compound & symmetry & functional & states at the Fermi level [per eV per atom] \\
\hline
NiLaGeSi & Cmcm & r²SCAN & 0.40 \\
Y3Ir2Al9 & Immm & r²SCAN & 0.24 \\
PdRuCr$_4$ & F$\bar{4}$3m & r²SCAN & 0.53 \\
La$_2$C$_2$Bi & C2/c & r²SCAN & 0.46 \\
Mn5Co6Si & Immm & r²SCAN & 0.49 \\
GaCr$_2$W & P4/mmm & r²SCAN & 0.18 \\
Pt$_6$Rh$_2$Ta & P4$_2$/mnm & r²SCAN & 0.94 \\
SrAuIn2 & P21/m & r²SCAN & 0.38 \\
Sn$_5$Ru$_3$Sc$_2$ & I$\bar{4}$3m & r²SCAN & 0.47 \\
Ga$_2$IrRhY & I$\bar{4}$m2 & r²SCAN & 0.40 \\
Al$_2$Cu$_4$Ca & I4/mmm & r²SCAN & 0.30 \\
NiFe$_3$Mo$_6$N$_2$ & P2$_1$ & r²SCAN & 0.56 \\
Y6Cu2Zn & Immm & r²SCAN & 0.82 \\
Cu$_3$PSe$_4$ & P$\bar{4}$3m & r²SCAN & 0.25 \\
NiLaP$_2$ & I$\bar{4}$m2 & r²SCAN & 0.42 \\
Er$_3$FeGe$_3$ & Cmcm & r²SCAN & 0.53 \\